ZnGeP₂(100) contacted by TmAu(100) by r2SCAN+rVV10 with HSE06 band edges (remark: this method failed a lab check: a barrier's change between two metals on one substrate; 4f levels left out) → electron barrier 1.02 eV, hole barrier 0.852 eV
Pnma NiGe(011) on R-3m MgB9N(10-11) by r2SCAN+rVV10 with HSE06 band edges (remark: this method failed a lab check: a barrier's change between two metals on one substrate) → electron barrier 1.29 eV, hole barrier 1.06 eV
BaNiF₆(112̄0) contacted by WC(101̄0) by r2SCAN+rVV10 with HSE06 band edges (remark: this method failed a lab check: a barrier's change between two metals on one substrate) → electron barrier 0.522 eV, hole barrier 3.46 eV
I41/amd YSi2(101) on P-1 HfZrO4(110) [baddeleyite (110)] by r2SCAN+rVV10 with HSE06 band edges (remark: this method failed a lab check: a barrier's change between two metals on one substrate) → electron barrier 1.11 eV, hole barrier 4.25 eV
Cr(110) on ZrSiO4(100) (zircon structure) by r2SCAN+rVV10 with HSE06 band edges → electron barrier 1.79 eV
Ga₂Se₃(010) contacted by LuS(100) by r2SCAN+rVV10 with HSE06 band edges (remark: this method failed a lab check: a barrier's change between two metals on one substrate) → electron barrier 0.332 eV, hole barrier 1.72 eV
CsCl(110) contacted by TiN(100) by r2SCAN+rVV10 with HSE06 band edges (remark: this method failed a lab check: a barrier's change between two metals on one substrate) → electron barrier 1.84 eV, hole barrier 4.75 eV
PbZrO₃(011) contacted by TiN(100), coincidence cell 2 by r2SCAN+rVV10 with HSE06 band edges (remark: this method failed a lab check: a barrier's change between two metals on one substrate) → electron barrier 0.407 eV, hole barrier 3.13 eV
I4/mmm NbPd3(101) on R-3m RbYS2(10-14) by r2SCAN+rVV10 with HSE06 band edges (remark: this method failed a lab check: a barrier's change between two metals on one substrate) → electron barrier 0.371 eV, hole barrier 2.85 eV
4H-SiC channel with a Zr₀.₈Sc₀.₂O₁.₉ dielectric by r2SCAN with hybrid band edges (remark: a learned potential made the glass; this method failed a lab check: barrier for electrons) → electron barrier 0.455 eV
graphite/MoSe₂ monolayer junction by r2SCAN+rVV10 with HSE06 band edges (remark: this method failed a lab check: a barrier's change between two contacts, against spectra) → electron barrier 0.693 eV, hole barrier 1.11 eV
NbO₂(101) contacted by TiTe₂(0001) by r2SCAN+rVV10 with HSE06 band edges (remark: this method failed a lab check: a barrier's change between two metals on one substrate) → electron barrier 0.313 eV, hole barrier 1.20 eV
Al₅C₃N(0001) contacted by MoP(101̄1) by r2SCAN+rVV10 with HSE06 band edges (remark: this method failed a lab check: a barrier's change between two metals on one substrate) → electron barrier 0.701 eV, hole barrier 1.60 eV
Sr₄As₂O(001) contacted by ZrTe₂(0001) by r2SCAN+rVV10 with HSE06 band edges (remark: this method failed a lab check: a barrier's change between two metals on one substrate) → electron barrier 1.63 eV, hole barrier 0.120 eV
ZrSi2 on Ge(001) by r2SCAN with HSE06 band edges (remark: this method failed a lab check: a barrier's change between two contacts on one III–V crystal; this method failed a lab check: a barrier's change between two nitrides or other such compounds on Si or Ge) → electron barrier 0.456 eV, hole barrier 0.197 eV
BeO₂H₂(001) contacted by Al(100) by r2SCAN+rVV10 with HSE06 band edges (remark: this method failed a lab check: a barrier's change between two metals on one substrate) → electron barrier 1.64 eV, hole barrier 5.96 eV
PrNbO₄(010) contacted by Ta₂C(011̄1) by r2SCAN+rVV10 with HSE06 band edges (remark: this method failed a lab check: a barrier's change between two metals on one substrate; 4f levels left out) → electron barrier 0.737 eV, hole barrier 4.50 eV
TaN deposited on Cd₂SeTe(110) by r2SCAN with HSE06 band edges (remark: this method failed a lab check: a barrier's change between two contacts on one III–V crystal; this method failed a lab check: a barrier's change between two nitrides or other such compounds on Si or Ge) → electron barrier -0.0297 eV, hole barrier 1.13 eV
NaScO₂(101̄4) contacted by PtCoO₂(112̄0), coincidence cell 4 by r2SCAN+rVV10 with HSE06 band edges (remark: this method failed a lab check: a barrier's change between two metals on one substrate) → electron barrier 2.79 eV, hole barrier 3.00 eV
Fm-3m Ca(100) on Aem2 Bi2TeO5(100) by r2SCAN+rVV10 with HSE06 band edges (remark: this method failed a lab check: a barrier's change between two metals on one substrate) → electron barrier 0.894 eV, hole barrier 2.19 eV
CaGeN₂(100) contacted by Ru₂Si(010) by r2SCAN+rVV10 with HSE06 band edges (remark: this method failed a lab check: a barrier's change between two metals on one substrate) → electron barrier 1.49 eV, hole barrier 2.52 eV
Er3Si5 on InGaAs2(110) by r2SCAN with HSE06 band edges (remark: this method failed a lab check: a barrier's change between two contacts on one III–V crystal; this method failed a lab check: a barrier's change between two nitrides or other such compounds on Si or Ge; 4f levels left out) → electron barrier -0.273 eV, hole barrier 0.792 eV
AlP(110) contacted by RuO₂(100) by r2SCAN+rVV10 with HSE06 band edges (remark: this method failed a lab check: a barrier's change between two metals on one substrate) → electron barrier 1.17 eV, hole barrier 1.09 eV
TaSe₂/PtS₂ monolayer junction by r2SCAN+rVV10 with HSE06 band edges (remark: this method failed a lab check: a barrier's change between two contacts, against spectra) → electron barrier 1.29 eV, hole barrier 1.36 eV